Calculated properties

Q: What does transition-state theory on optB88-vdW//r2SCAN+rVV10 give for (2,4-dimethylpentadienyl)(ethylcyclopentadienyl)ruthenium adsorbed on β-Si₃N₄(0001) surface with OH and NH densities of 6.0 and 6.0 nm⁻², respectively (10 Pa gas pressure, 1.50 nm² cell) (remark: not checked against measurements; the slab has a lower form)?
A: The lg θ_eq for molecular adsorption at 250 °C, with no reactions considered is -4.1.

Q: What does transition-state theory on r2SCAN+rVV10 give for Mo(CO)6 adsorbed on a full inhibitor layer of 1,2,4-triazole (bound by triazole → C2H3N3*; 2.6 per nm²) on bare Mo(110) (1.54 nm² cell, gas at 10 Pa) (remark: not checked against measurements; with estimated vibrations)?
A: The lg θ_eq for molecular adsorption at 250 °C, with no reactions considered is -7.3.

Q: What does transition-state theory on r2SCAN+rVV10 give for (1-ethyl-1,4-cyclohexadiene)(ethylbenzene)ruthenium adsorbed on a full inhibitor layer of aniline (bound by aniline → C6H6N* + ½ H2; 1.9 per nm²), less one molecule per cell, on bare Ru(0001) (1.57 nm² cell, gas at 10 Pa) (remark: not checked against measurements; with estimated vibrations)?
A: The lg θ_eq for molecular adsorption at 250 °C, with no reactions considered is 0.0.

Task: estimate the transition-state theory on rev-vdW-DF2//r2SCAN+rVV10 result for (cyclopentadienyl)tris(dimethylamido)hafnium adsorbed on a full inhibitor layer of 1,3-dimethylimidazol-2-ylidene (bound by IMe → C5H7N2* + ½ H2; 3.4 per nm²), less one molecule per cell, on clean (110) facet of W (10 Pa gas pressure, 1.48 nm² cell) (remark: not checked against measurements; its electronic state is in doubt; with estimated vibrations).
Answer: lg θ_eq for molecular adsorption at 250 °C, with no reactions considered -8.2

Task: estimate the transition-state theory on rev-vdW-DF2//r2SCAN+rVV10 result for isopropoxodimethylaluminium adsorbed on model SiOCH: methylated a-SiO₂, 2.8 Si-CH₃ nm⁻², 1.4 OH nm⁻² (10 Pa gas pressure, 1.45 nm² cell) (remark: not checked against measurements; one patch of a glass that a learned potential made; the slab may have a lower form).
Answer: lg θ_eq for molecular adsorption at 250 °C, with no reactions considered -9.3

Task: estimate the transition-state theory on rev-vdW-DF2//r2SCAN+rVV10 result for SiH2I2 adsorbed on a full inhibitor layer of butanethiol (bound by BuSH → C4H9S* + ½ H2; 5.6 per nm²), less one molecule per cell, on pristine (100) surface of TiN (10 Pa gas pressure, 1.78 nm² cell) (remark: not checked against measurements; the reference layer relaxed to a lower form; with estimated vibrations).
Answer: lg θ_eq for molecular adsorption at 400 °C, with no reactions considered -11.0

Q: What does transition-state theory on optB88-vdW//r2SCAN+rVV10 give for pivalic acid adsorbed on amorphous HfO₂ surface bearing 6.7 OH groups per nm² (10 Pa gas pressure, 1.19 nm² cell) (remark: not checked against measurements; one patch of a glass that a learned potential made)?
A: The lg θ_eq for molecular adsorption at 250 °C, with no reactions considered is -0.1.

Q: What does transition-state theory on optB88-vdW//r2SCAN+rVV10 give for MoCl5 adsorbed on a full inhibitor layer of methanesulfonic acid (bound by MeSO3H + OH* → CH3SO3* + H2O; 3.6 per nm²) on amorphous Al₂O₃ surface bearing 7.2 OH groups per nm² (10 Pa gas pressure, 1.11 nm² cell) (remark: not checked against measurements; one patch of a glass that a learned potential made; the slab has a lower form; with estimated vibrations)?
A: The lg θ_eq for molecular adsorption at 400 °C, with no reactions considered is -7.4.

Task: estimate the transition-state theory on HSE06-D3(BJ)//r2SCAN+rVV10 result for dicarbonyl(cyclopentadienyl)(ethyl)ruthenium adsorbed on AlN(0001) surface terminated by NH₂ on three quarters of the top Al and by NH₃ on the remaining quarter (10 Pa gas pressure, 1.00 nm² cell) (remark: not checked against measurements; the polar slab has an unscreened field).
Answer: lg θ_eq for molecular adsorption at 250 °C, with no reactions considered -8.3

Q: What does transition-state theory on optB88-vdW//r2SCAN+rVV10 give for HfCl4 adsorbed on a full inhibitor layer of CF3COOH (bound by CF3COOH → C2O2F3* + ½ H2; 6.1 per nm²) on clean (111) facet of Cu (10 Pa gas pressure, 1.48 nm² cell) (remark: not checked against measurements; with estimated vibrations)?
A: The lg θ_eq for molecular adsorption at 250 °C, with no reactions considered is -8.7.

Task: estimate the transition-state theory on rev-vdW-DF2//r2SCAN+rVV10 result for tricarbonyl(trimethylenemethane)ruthenium adsorbed on a full inhibitor layer of trimethoxy(propyl)silane (bound by Si(nPr)(OMe)3 + H* → SiC5H13O2* + CH4O; 1.6 per nm²), less one molecule per cell, on amorphous Ta₂O₅ surface bearing 4.7 OH groups per nm² (10 Pa gas pressure, 1.27 nm² cell) (remark: not checked against measurements; one patch of a glass that a learned potential made; the slab has a lower form; with estimated vibrations).
Answer: lg θ_eq for molecular adsorption at 250 °C, with no reactions considered -8.9

Q: What does transition-state theory on optB88-vdW//r2SCAN+rVV10 give for H2 adsorbed on a full inhibitor layer of butylphosphonic acid (bound by BuPO3H2 + OH* → PC4H10O3* + H2O; 3.4 per nm²) on amorphous TiO₂ surface bearing 4.1 OH groups per nm² (10 Pa gas pressure, 1.46 nm² cell) (remark: r2SCAN+rVV10 missed its lab check on layers' densities and losses; one patch of a glass that a learned potential made)?
A: The lg θ_eq for molecular adsorption at 250 °C, with no reactions considered is -6.5.

Q: What does transition-state theory on rev-vdW-DF2//r2SCAN+rVV10 give for butanethiol adsorbed on hydroxylated (0001) face of hexagonal wurtzite ZnO with OH in bridging positions at 5.6 groups per nm² (10 Pa gas pressure, 1.08 nm² cell) (remark: not checked against measurements; includes a rearrangement of the surface; the polar slab has an unscreened field)?
A: The lg θ_eq for molecular adsorption at 250 °C, with no reactions considered is -7.7.

Q: What does transition-state theory on rev-vdW-DF2//r2SCAN+rVV10 give for MoOCl4 adsorbed on bare WC(0001), ending in W (10 Pa gas pressure, 0.88 nm² cell) (remark: not checked against measurements)?
A: The lg θ_eq for molecular adsorption at 250 °C, with no reactions considered is 0.0.

Q: What does transition-state theory on r2SCAN+rVV10 give for tricarbonyl(cycloheptatriene)molybdenum adsorbed on Si(100)-2×1:H, with a single H on every dimer atom (10 Pa gas pressure, 1.18 nm² cell) (remark: not checked against measurements)?
A: The lg θ_eq for molecular adsorption at 250 °C, with no reactions considered is -9.3.

Task: estimate the transition-state theory on r2SCAN+rVV10 result for MoO2Cl2 adsorbed on a full inhibitor layer of 3-hexyne (bound by hexyne → C6H9* + H*; 2.6 per nm²), less one molecule per cell, on bare C54-phase TiSi₂(001) (10 Pa gas pressure, 1.57 nm² cell) (remark: not checked against measurements; the slab has a lower form; with estimated vibrations).
Answer: lg θ_eq for molecular adsorption at 400 °C, with no reactions considered 0.0